1. amorphous In-Zn-O with In:Zn = 5:1, In atom (bonded to 5 O; to 6 O without the defect; 3.33 Å from the defect) at interstitial H (charge -1; as a hydroxyl; nearest metals In at 2.5 Å, In at 2.5 Å, In at 2.6 Å, In at 2.9 Å and In at 2.9 Å): r2SCAN (remark: such values missed their lab check, which had only other elements; a learned potential made the glass; the structure isn't a minimum in HSE06; it may ionize in a larger cell; metals trap two of the electrons, and in HSE06 such forms are almost never as stable as charge +1; includes a lasting rearrangement of the glass) ¹¹⁵In C_Q 180 MHz, quadrupole asymmetry parameter η 0.73
2. amorphous oxide with a metal composition of In:Ga:Zn = 5:1:6, In atom (bonded to 6 O at 2.13 to 2.24 Å), undefected host, quenched structure no. 6: r2SCAN with semicore states (remark: such values missed their lab check, which had only other elements; a learned potential made the glass) ¹¹⁵In C_Q 142 MHz
3. amorphous In-Zn-O with In:Zn = 1:3, In atom (neighbours O at 2.07, 2.22, 2.27, 2.27 and 2.37 Å; H at 1.73 Å; nearest metal Zn at 2.90 Å; 1.73 Å from the defect) at an O vacancy with one H 3.4 Å away (charge -1; as H on metal; the missing O was bonded to 3 In and 1 Zn; the metals nearest to the vacant site are In at 1.7 Å, Zn at 2.0 Å, Zn at 2.2 Å, Zn at 2.7 Å and Zn at 3.0 Å): r2SCAN (remark: such values missed their lab check, which had only other elements; a learned potential made the glass; it may ionize in a larger cell; metals trap two of the electrons, and in HSE06 such forms are almost never as stable as charge +1) ¹¹⁵In C_Q -421 MHz, quadrupole asymmetry parameter η 0.07
4. amorphous InGaZnO4 quenched at 3 K/ps, In atom (bonded to 5 O; to 4 O without the defect; 3.52 Å from the defect) at an O vacancy holding one H (charge -1; as H on metal; the missing O was bonded to 3 Ga; nearest metals Ga at 1.7 Å, Ga at 2.0 Å, Ga at 2.2 Å, Ga at 3.0 Å and Zn at 3.3 Å): r2SCAN (remark: such values missed their lab check, which had only other elements; a learned potential made the glass; metals trap two of the electrons, and in HSE06 such forms are almost never as stable as charge +1) ¹¹⁵In C_Q -153 MHz, quadrupole asymmetry parameter η 0.52
5. amorphous oxide with a metal composition of In:Ga:Zn = 3:1:2, In atom (bonded to 6 O; 2.37 Å from the defect) at interstitial H (charge +1; as a hydroxyl; nearest metals In at 2.4 Å, In at 2.4 Å, Ga at 2.4 Å, Zn at 2.6 Å and Zn at 3.2 Å): r2SCAN (remark: such values missed their lab check, which had only other elements; a learned potential made the glass) ¹¹⁵In C_Q 169 MHz, quadrupole asymmetry parameter η 0.72
6. amorphous In-Ga-O with In:Ga = 1:2, In atom (bonded to 6 O; to 5 O without the defect; 3.56 Å from the defect) at interstitial H (charge -1; as a hydroxyl; nearest metals Ga at 2.3 Å, In at 2.5 Å, In at 2.5 Å, In at 2.8 Å and Ga at 3.1 Å): HSE06 on r2SCAN geometries (remark: such values missed their lab check, which had only other elements; a learned potential made the glass; metals trap two of the electrons, and in HSE06 such forms are almost never as stable as charge +1; includes a lasting rearrangement of the glass) ¹¹⁵In C_Q 107 MHz
7. amorphous In-Ga oxide (In:Ga = 1:1), In atom (bonded to 5 O; 2.64 Å from the defect) at an O vacancy holding one H (charge -1; as H on metal; the missing O was bonded to 3 In and 1 Ga; nearest metals Ga at 1.9 Å, In at 2.4 Å, In at 2.6 Å, In at 2.7 Å and In at 3.1 Å): HSE06 on r2SCAN geometries (remark: such values missed their lab check, which had only other elements; a learned potential made the glass; it may ionize in a larger cell; metals trap two of the electrons, and in HSE06 such forms are almost never as stable as charge +1; includes a lasting rearrangement of the glass) ¹¹⁵In C_Q 131 MHz
8. amorphous In-Zn oxide (In:Zn = 2:1), In atom (bonded to 6 O; 2.72 Å from the defect) at interstitial H (charge -1; as H on metal; nearest metals Zn at 1.7 Å, In at 1.9 Å, In at 2.7 Å, In at 3.1 Å and In at 3.2 Å): r2SCAN (remark: such values missed their lab check, which had only other elements; a learned potential made the glass; usually not the lowest form at this charge) ¹¹⁵In C_Q -328 MHz, quadrupole asymmetry parameter η 0.16
9. amorphous oxide with a metal composition of In:Ga:Zn = 10:1:1, In atom (bonded to 5 O; 2.49 Å from the defect) at an O vacancy holding one H (charge +1; as H on metal; the missing O was bonded to 4 In; nearest metals In at 2.0 Å, In at 2.5 Å, In at 2.6 Å, In at 3.4 Å and In at 4.2 Å): HSE06 on r2SCAN geometries (remark: such values missed their lab check, which had only other elements; a learned potential made the glass; the sign means little, as η is near 1) ¹¹⁵In C_Q -204 MHz
10. amorphous In-Zn-O with In:Zn = 1:1, In atom (bonded to 5 O at 2.08 to 2.25 Å), undefected host, quenched structure no. 5: LAK on r2SCAN geometries (remark: such values missed their lab check, which had only other elements; a learned potential made the glass) ¹¹⁵In C_Q -245 MHz
11. a-In2O3, In atom (bonded to 5 O; 3.42 Å from the defect) at an O vacancy (charge 0; the missing O was bonded to 4 In; nearest metals In at 1.7 Å, In at 2.0 Å, In at 2.3 Å, In at 2.7 Å and In at 3.4 Å): r2SCAN (remark: such values missed their lab check, which had only other elements; a learned potential made the glass) ¹¹⁵In C_Q 317 MHz, quadrupole asymmetry parameter η 0.30
12. amorphous oxide with a metal composition of In:Ga:Zn = 1:2:1, In atom (with a share of the trapped electrons; neighbours O at 2.14, 2.22, 2.27, 2.42 and 2.45 Å; nearest metal Zn at 3.02 Å; 3.4 Å from the defect) at an O vacancy holding one H (charge -1; as H on metal; the missing O was bonded to 2 In, 1 Ga and 1 Zn; nearest metals Zn at 1.9 Å, In at 2.3 Å, In at 2.3 Å, Ga at 2.5 Å and In at 3.4 Å): HSE06 on r2SCAN geometries (remark: such values missed their lab check, which had only other elements; a learned potential made the glass; it may ionize in a larger cell; metals trap two of the electrons, and in HSE06 such forms are almost never as stable as charge +1; the sign means little, as η is near 1) ¹¹⁵In C_Q 184 MHz, quadrupole asymmetry parameter η 0.91
13. amorphous In-Zn-O with In:Zn = 1:5, In atom (bonded to 5 O; 2.90 Å from the defect) at an O vacancy (charge +2; the missing O was bonded to 2 In and 2 Zn; nearest metals Zn at 2.0 Å, In at 2.4 Å, Zn at 2.6 Å, In at 2.9 Å and Zn at 3.3 Å): LAK on r2SCAN geometries (remark: such values missed their lab check, which had only other elements; a learned potential made the glass) ¹¹⁵In C_Q 206 MHz
14. amorphous oxide with a metal composition of In:Ga:Zn = 3:1:1, In atom (bonded to 5 O; 3.73 Å from the defect) at an O vacancy (charge +2; the missing O was bonded to 4 In; nearest metals In at 2.2 Å, In at 2.5 Å, In at 2.6 Å, In at 2.7 Å and In at 3.1 Å): LAK on r2SCAN geometries (remark: such values missed their lab check, which had only other elements; a learned potential made the glass) ¹¹⁵In C_Q -222 MHz
15. amorphous oxide with a metal composition of In:Ga:Zn = 3:2:1, In atom (bonded to 6 O; 3.73 Å from the defect) at an O vacancy (charge +2; the missing O was bonded to 1 In and 2 Ga; nearest metals In at 2.2 Å, Ga at 2.4 Å, Ga at 3.2 Å, In at 3.7 Å and Ga at 3.8 Å): r2SCAN (remark: such values missed their lab check, which had only other elements; a learned potential made the glass) ¹¹⁵In C_Q 204 MHz, quadrupole asymmetry parameter η 0.89
16. amorphous oxide with a metal composition of In:Ga:Zn = 2:1:3, In atom (bonded to 6 O at 2.15 to 2.37 Å), undefected host, quenched structure no. 5: r2SCAN with semicore states (remark: such values missed their lab check, which had only other elements; a learned potential made the glass) ¹¹⁵In C_Q 99 MHz
17. amorphous In-Ga-O with In:Ga = 2:1, In atom (bonded to 6 O at 2.08 to 2.31 Å), undefected host, quenched structure no. 5: r2SCAN with semicore states (remark: such values missed their lab check, which had only other elements; a learned potential made the glass) ¹¹⁵In C_Q -281 MHz
18. amorphous In-Ga-O with In:Ga = 3:1, In atom (bonded to 6 O at 2.08 to 2.45 Å), undefected host, quenched structure no. 7: r2SCAN with semicore states (remark: such values missed their lab check, which had only other elements; a learned potential made the glass; the sign means little, as η is near 1) ¹¹⁵In C_Q 249 MHz
19. amorphous In-Zn-O with In:Zn = 1:2, In atom (bonded to 4 O and 1 H; to 5 O without the defect; 2.33 Å from the defect) at an O vacancy holding one H (charge +1; as H on metal; the missing O was bonded to 2 In and 1 Zn; nearest metals Zn at 1.8 Å, In at 2.0 Å, In at 2.3 Å, In at 3.2 Å and Zn at 3.5 Å): r2SCAN (remark: such values missed their lab check, which had only other elements; a learned potential made the glass) ¹¹⁵In C_Q 160 MHz, quadrupole asymmetry parameter η 0.52
20. amorphous oxide with a metal composition of In:Ga:Zn = 4:2:3, In atom (with a share of the trapped electrons; neighbours O at 2.09, 2.10 and 2.15 Å; nearest metal In at 2.88 Å; 1.86 Å from the defect) at an O vacancy with one H 2.8 Å away (charge -1; as H on metal; the missing O was bonded to 3 In; the metals nearest to the vacant site are In at 1.9 Å, In at 2.0 Å, In at 2.5 Å, In at 3.1 Å and In at 3.2 Å): LAK on r2SCAN geometries (remark: such values missed their lab check, which had only other elements; a learned potential made the glass; metals trap two of the electrons, and in HSE06 such forms are almost never as stable as charge +1) ¹¹⁵In C_Q -203 MHz, quadrupole asymmetry parameter η 0.60
21. amorphous oxide with a metal composition of In:Ga:Zn = 5:1:3, In atom (bonded to 5 O; 3.99 Å from the defect) (the lower in coupling of 2 such) at an O vacancy holding two H (charge 0; as two H on metals; the missing O was bonded to 2 In and 2 Zn; nearest metals In at 2.1 Å, Zn at 2.3 Å, In at 2.4 Å, Zn at 2.6 Å and Zn at 3.7 Å): r2SCAN (remark: such values missed their lab check, which had only other elements; a learned potential made the glass) ¹¹⁵In C_Q -162 MHz, quadrupole asymmetry parameter η 0.77
22. amorphous oxide with a metal composition of In:Ga:Zn = 4:1:1, In atom (bonded to 6 O; 3.60 Å from the defect) at an O vacancy (charge +2; the missing O was bonded to 4 In; nearest metals In at 2.2 Å, In at 2.5 Å, In at 2.5 Å, In at 2.6 Å and In at 3.1 Å): HSE06 on r2SCAN geometries (remark: such values missed their lab check, which had only other elements; a learned potential made the glass; the sign means little, as η is near 1) ¹¹⁵In C_Q -148 MHz
23. amorphous In-Ga-Zn oxide (In:Ga:Zn = 2:1:2), In atom (bonded to 4 O; 3.36 Å from the defect) at interstitial H (charge -1; as a hydroxyl; nearest metals Zn at 2.5 Å, In at 2.8 Å, In at 3.0 Å, In at 3.1 Å and Zn at 3.2 Å): r2SCAN (remark: such values missed their lab check, which had only other elements; a learned potential made the glass; metals trap two of the electrons, and in HSE06 such forms are almost never as stable as charge +1) ¹¹⁵In C_Q 227 MHz, quadrupole asymmetry parameter η 0.70
24. amorphous In-Ga-O with In:Ga = 1:5, In atom (bonded to 6 O; to 5 O without the defect; 3.19 Å from the defect) at interstitial H (charge -1; as a hydroxyl; nearest metals Ga at 2.4 Å, Ga at 2.7 Å, In at 2.7 Å, Ga at 2.8 Å and In at 3.2 Å): HSE06 on r2SCAN geometries (remark: such values missed their lab check, which had only other elements; a learned potential made the glass; it may ionize in a larger cell; metals trap two of the electrons, and in HSE06 such forms are almost never as stable as charge +1) ¹¹⁵In C_Q 272 MHz